InGaZnO4 in the R3m structure with 25% Tl occupancy of the Zn positions (dopant density 3.1×10²¹ cm⁻³), periodically doped crystal, Ga and Zn segregated by layer, neutral dopants, cell held at the pristine r2SCAN size and shape, no spin-orbit interaction / TASK on r2SCAN geometries (remark: not checked against measurements; its carriers are neither clearly free nor bound) / mean energy of the minority-spin Tl s level in the conduction band (above the valence band edge) 3.39 eV / bottom of the minority-spin Tl s level in the conduction band (above the valence band edge) 2.52 eV / top of the minority-spin Tl s level in the conduction band (above the valence band edge) 3.69 eV / filling of the minority-spin Tl s level in the conduction band 18 % / share on Tl of the minority-spin Tl s level in the conduction band 38 %
(0001) surface of α-quartz (SiO2) with 9.7 geminal silanol groups per nm², Si atom (in Cl5Si2; bonded to 3 Cl and Si) of the adsorbed product of the step O-H* + Si2Cl6 → O-Si(SiCl3)Cl2* + HCl (SiCl3 = trichlorosilyl), adsorbate coverage of 0.70 per nm² / r2SCAN ΔSCF on r2SCAN+rVV10 geometries (remark: not checked against measurements; the product may have lower forms) / ΔEB(Si 2p3/2) relative to Si coordinated by 3 Cl and one Si in Si2Cl6 gas -0.56 eV / ΔBE_initial-state(Si 2p3/2) vs. Si bonded to 3 Cl and Si in Si2Cl6(g) 0.02 eV / core-hole screening contribution to the Si 2p3/2 binding energy shift with respect to Si bound to 3 Cl and another Si in gaseous Si2Cl6 -0.58 eV
Ta_3 cluster supported on a MoTe2 monolayer, lowest-energy flat-lying configuration / r2SCAN+rVV10 (remark: the program warned about an electronic state) / d_min(Ta-Ta) in the cluster 2.56 angstrom / min. distance to a surface tellurium atom 2.65 angstrom / qB(cluster) 1.54 e / net spin magnetisation of the cluster by Hirshfeld partitioning 0.9 Bohr magnetons / metal–support adhesion energy of the whole cluster, with the free cluster held in its adsorbed shape (positive if bound) 4.43 eV
PtSSe (S-Pt-Se from the top) on ZrS2 in the AbC BcA stacking, stacking written from the bottom layer up, anion sites capitalized, lattice mismatch fully accommodated by strain / HSE06-D3(BJ) on r2SCAN+rVV10 geometries (remark: not checked against measurements) / electrostatic potential of the top vacuum region relative to the bottom one -734.6 mV
GaN(0001)–HfO2 interface structure, N atom (bonded to 3 Ga at 1.90 to 1.92 Å and 1 Hf at 2.61 Å; 0.0 Å from the defect's centre; 0.9 Å into the GaN from the interface at the N face (000-1) of GaN) at an N dangling bond (backed by three Ga) (charge -1; 0.9 Å into the GaN from the interface at the N face (000-1) of GaN) in a stack / PBEsol ΔSCF on HSE06 geometries (remark: atoms' shifts narrowly missed their lab check; one small model of the interface) / N 1s CLS vs. the same atom with the defect absent -1.68 eV / N 1s ΔBE, initial-state part (with defect minus without, same atom) -1.20 eV / N 1s chemical shift due to final-state effects, relative to the same atom in the defect-free system -0.48 eV
saddle point for the gas-phase In(CH3)(NH2)2 + NH3 → In(NH2)3 + CH4 protonolysis reaction, S = 0 pathway / ωB97X-D3(BJ) / distance between the H and C atoms of the bond being made 1.43 angstrom / Mayer bond order of the forming H-C bond 0.48
clean monoclinic HfO2(001) slab, surface Hf atom (bonded to 4 O, and to O and C of the adsorbate; 0.7 Å below the adsorbate-free surface's top heavy atom) beside reacted AlMe2(OiPr) (split into C4H10AlO (on Hf and O) and CH3 (on Hf)), adsorbate coverage of 0.95 per nm² / r2SCAN ΔSCF on r2SCAN+rVV10 geometries (remark: its lab check passed, but had no case like this; the surface is metastable, as it has a lower form; other products may be lower; less sure for a transition metal in a compound) / Hf 4f7/2 core-level shift with respect to the substrate line 0.04 eV / Hf 4f7/2 CLS in the initial-state approximation, relative to the substrate peak -0.05 eV / Hf 4f7/2 final-state shift vs. the substrate line 0.09 eV
reaction Al(dmap)(CH3)* → Al(dmap)* + CH3* on Al/Cu-terminated θ-CuAl2(101), dmap: 1-dimethylamino-2-propoxide / optB88-vdW//rev-vdW-DF2 (remark: the same calculation in rev-vdW-DF2 missed its lab check) / activation energy (Ea) relative to the adsorbed reactant state 1.02 eV
reaction Ni(EtCp)2* → Ni(cyclo[C(CHCH3)CHCHCHCH])(EtCp)* + H* on Al-terminated Ni2Al3(10-11) / r2SCAN+rVV10//rev-vdW-DF2 (remark: this method puts whole depositions too far uphill) / ΔE of reaction with adsorbates at infinite separation -2.64 eV
amorphous indium zinc oxide with an atomic In:Zn ratio of 1:2, O atom (bonded to 2 In and 2 Zn; 2.99 Å from the defect) at an O vacancy with one H 2.5 Å away (charge -1; as H on metal; the missing O was bonded to 1 In and 3 Zn; the metals nearest to the vacant site are In at 1.6 Å, Zn at 1.8 Å, Zn at 1.8 Å, Zn at 2.1 Å and In at 3.4 Å) / r2SCAN (remark: not checked against measurements; a learned potential made the glass; it may ionize in a larger cell; metals trap two of the electrons, and in HSE06 such forms are almost never as stable as charge +1; without the cell's charged background, about 0.2 eV higher per unit of positive charge; with the core hole its sign may differ) / O 1s XPS binding energy shift (initial-state approximation) referenced to the mean of all O sites in the defect-free film 0.03 eV / initial-state contribution to the O 1s binding energy shift, referenced to the same atom with no defect present 0.15 eV
TaC (Fm-3m), P migration by the interstitial mechanism, at rest P takes a site of C and pushes that atom out / r2SCAN (remark: not checked against measurements; the small cell strains the interstitial, raising its energy; the small cell strains the saddle, raising its energy; reaching this path from the most stable site may cost more) / 3D migration energy barrier Em without zero-point correction 2.77 eV / ZPE-corrected migration barrier for 3D diffusion 2.76 eV
gas-phase dissociation LaCl2(OtBu)⁺ → LaCl(OtBu) + Cl⁺ / ωB97M-V//ωB97X-D3(BJ) (remark: not checked against measurements) / dissociation energy (T = 0 K) 9.35 eV
a-In–Ga–Zn–O with cation ratio In:Ga:Zn = 3:1:2, O atom (neighbours In at 2.13 Å (which has 5 O), In at 2.17 Å (5 O), Zn at 2.20 Å (5 O), In at 2.22 Å (5 O)), quenched, defect-free, sample ID 7, 1 eV broadening applied, energy calibrant: measured ZnO peak / r2SCAN with a full core hole (remark: not checked against measurements; a learned potential made the glass) / σ_peak (O K-edge absorption, 1st of 3 peaks) 0.79 Mb / X-ray absorption cross-section σ at the 2nd of 3 O K-edge peaks 0.86 Mb / σ_abs at the 3rd of 3 O K-edge peaks 0.61 Mb
gas-phase protolysis Pt(MeCp)(CH3)3 + HCOOH → Pt(HCOO)(MeCp)(CH3)2 + CH4 / ωB97M-V//ωB97X-D3(BJ) (remark: this method missed its lab check on transition metals' reaction enthalpies) / Gibbs free energy change for the reaction at 100 °C and 1 bar -14.5 kJ mol⁻¹ / Gibbs free energy change for the reaction at 200 °C and 1 bar -10.7 kJ mol⁻¹ / Gibbs free energy change for the reaction at 300 °C and 1 bar -7.1 kJ mol⁻¹ / Gibbs free energy change for the reaction at 400 °C and 1 bar -3.4 kJ mol⁻¹
bare MgO(100), one impact of a neutral 25 eV H atom, incident along the normal, aimed at a point 0.1 Å from the highest Mg atom, on a line that passes 0.10 Å from Mg at the top and 0.09 Å from O 2.1 Å below the top, slab at 0 K, depths below the host's highest atom, negative above it / r2SCAN molecular dynamics (remark: the pseudopotentials make the closest collision's repulsion too high; one trajectory, not a mean) / depth of the impinging particle after 0.1 fs of simulation time -3.31 angstrom / depth of the impinging particle after 1 fs of simulation time -2.68 angstrom / depth of the impinging particle after 1.9 fs of simulation time -2.05 angstrom / depth of the impinging particle after 2.9 fs of simulation time -1.42 angstrom / depth of the impinging particle after 3.9 fs of simulation time -0.80 angstrom / depth of the impinging particle after 4.4 fs of simulation time -0.61 angstrom
near-interface Si vacancy, SiO2 on relaxed (001) Si0.5Ge0.5, depth 8.9 Å in Si0.5Ge0.5 from interface 2, site bonded to 2 Ge and 2 Si, EF at VBM of Si0.5Ge0.5, relative to Si / HISS (remark: one site in one model; not converged with the cell's size; not checked against measurements) / formation energy, charge state -1 4.89 eV